## thermal Cu ALD on Cu(111) (Cu(acac)2 + HCHO), doses: 10 Pa for 2 s then 100 Pa for 10 s, with 5 s purges, acac: acetylacetonate
a mean-field microkinetic model on optB88-vdW//rev-vdW-DF2 (worse than guessing on published processes) results
remark: this model missed its lab check; the precursor already loosens a ligand as it lands; the model has no sink for the precursor's carbon, so any that stays limits growth; self-limited growth, with solid C favoured
net Cu growth per cycle (400 °C): 2.7 atoms/nm²